[DFT-PBEsol] AlCu (P63/mmc): enthalpy of formation = 0.0 eV atom⁻¹ [experimental value: AlCu (C2/m): formation enthalpy -9.5 kcal/mol (298 K)]
[r2SCAN+D3(BJ)] InBAsBi (R3m): density of electronic states g(E) within roughly 0.2 eV on either side of the Fermi level = 0.035 states/eV per atom
[DFT-PBE] Sn3CdO4 (Amm2): density of electronic states g(E) within roughly 0.2 eV on either side of the Fermi level = 0.059 states/eV per atom
[DFT-PBEsol] Pb2TiSnO6 (I4mm), under an applied pressure of 3 GPa (remark: doubtful: the cell's symmetry or starting geometry may have kept it from a lower structure): calculated Eg^dir = 2.202 eV
[DFT-PBEsol] InGaAs2 (R-3m), fixed InGaSb2 cell: density of electronic states g(E) within roughly 0.2 eV on either side of the Fermi level = 0.704 states/eV per atom, ⟨vF⟩ = 6.558 10⁵ m/s
[MACE-MPA-0 (machine-learned potential)] Cd6S4TeSe (R3): minimum optical phonon frequency ω_min at the Γ point (imaginary modes negative) = 37.80 cm^-1
[DFT (LDA)] PtNiGeSi (Pmn21), +3% uniaxial deformation along [010]: longest Si bond length in the first coordination shell = 2.465 Å, average transverse strain = -1.181 %
[DFT (LDA)] WTiS2Te2 (P-6m2), under an applied pressure of 6 GPa: density of electronic states g(E) within roughly 0.2 eV on either side of the Fermi level = 0.606 states/eV per atom, max. atomic spin moment ms = 0.000 μ_B